{"compound": "substrate-free HfO2 film 8 cation layers thick, cut parallel to the (100) plane of the tetragonal P42/nmc crystal", "system": "hkl in the 3.6 × 3.6 × 5.2 Å cell setting, 3 NH3/37 Å² adsorbed on each face", "method": "one-shot HSE06 on r2SCAN+rVV10 orbitals and geometries", "remark": "not checked against measurements", "E_surf (mean of both faces, relative to the crystal and free NH3 at 0 K) [J/m2]": 0.34, "E_form from bulk monoclinic P21/c and free molecular NH3 at 0 K [meV per cation]": 253.1, "ΔE_bulk of the parent phase relative to the m-phase (P21/c) [meV per cation]": 155.5}
{"compound": "freestanding (111)-oriented nonpolar Pbcn Hf0.5Zr0.5O2 thin film with a thickness of 5 cation layers", "system": "Miller indices referred to a 4.9 × 5.7 × 5.2 Å cell, alternating Hf and Zr planes, 4 H2O adsorbed per 48 Å² cell on each surface", "method": "r2SCAN on r2SCAN+rVV10 geometries", "remark": "the same calculation in r2SCAN+rVV10 missed its lab check", "E_surf (mean of both faces, relative to the crystal and free H2O at 0 K) [J/m2]": -0.33, "ΔE_ads per H2O vs. the bare slab (exothermic if negative) [eV]": -1.307}
{"compound": "M-phase (P21/c) ZrO2 (011) film with 5 layers of metal ions and vacuum on both sides", "system": "adsorbate-free", "method": "r2SCAN on r2SCAN+rVV10 geometries", "remark": "not checked against measurements", "E_surf (mean of both faces) [J/m2]": 1.73, "energy measured from that of the bulk P21/c monoclinic structure [meV per cation]": 818.4, "magnitude of the vacuum-level step across the film [eV]": 0.38}